transition state of the gas-phase reaction HfCpCl3 + HOSiH2OSiH2OH → Hf(OSiH2OSiH2OH)Cl3 + CpH, singlet path, step 1 of 2; path: direct proton transfer from the second OH; second reactant: a molecular model of a pair of neighbouring silanols; surface modeled: silica / ωB97X-D3(BJ) / magnitude of the imaginary wavenumber: 1327 cm-1 / Hf···O separation in the additional bonding contact between the reactants: 2.11 Å / Mayer bond order of the additional Hf–O bond between the two reactants: 0.63 / Hirshfeld partial charge summed over the first reactant's atoms: -0.08 e
transition state of the gas-phase reaction Al(CH3)3 + Si(OH)3(Si(OH)3) → Al(Si(OH)3)(CH3)2 + Si(OH)3(CH3), singlet path, step 2 of 2; second reactant: a molecular model of an oxygen vacancy, which is an Si-Si bond; surface modeled: silica / ωB97X-D3(BJ) (remark: another of the model's groups binds in the highest saddle, which may lie too low) / magnitude of the imaginary wavenumber: 81 cm-1 / Al···O separation in the additional bonding contact between the reactants: 1.79 Å / Mayer bond order of the additional Al–O bond between the two reactants: 0.86 / Hirshfeld partial charge summed over the first reactant's atoms: 0.24 e
the transition state of the gas-phase oxidative addition Ir(C2H4)(acac) + NH3 → IrH(C2H4)(acac)(NH2), singlet path; acac: acetylacetonate / ωB97X-D3(BJ) / magnitude of the imaginary wavenumber: 984 cm-1 / Hirshfeld partial charge summed over the first reactant's atoms: 0.03 e
SnCl2 + Si2H6 → Sn(SiH3)Cl + SiH3Cl silylation transition state in the gas phase, singlet path / ωB97X-D3(BJ) / magnitude of the imaginary wavenumber: 245 cm-1 / Sn···Si separation in the additional bonding contact between the reactants: 3.09 Å / Mayer bond order of the additional Sn–Si bond between the two reactants: 0.24 / Hirshfeld partial charge summed over the first reactant's atoms: 0.00 e